First-principles data

## Ba$_{5}$Se$_{4}$S (Immm, #71), small electron polaron
r2SCAN+rVV10 results
remark: no self-trapped carrier was found
E$_{ST}$: 0.00 eV

## GaSe (gallium monoselenide) (C2/m, #12), self-trapped hole polaron
r2SCAN+rVV10 results
remark: no self-trapped carrier was found
E$_{ST}$: 0.00 eV

## Rb$_{2}$Li$_{14}$Pb$_{3}$O$_{14}$ (rubidium lithium lead oxide) (Immm, #71), small electron polaron
r²SCAN results
E$_{ST}$: 0.41 eV
level position below the CBM: 1.57 eV
lattice distortion energy: 1.16 eV
migration barrier: 0.36 eV

## HgCd$_{7}$Te$_{8}$ (mercury cadmium telluride) (F-43m, #216), small electron polaron
r2SCAN+rVV10 results
remark: no self-trapped carrier was found
E$_{ST}$: 0.00 eV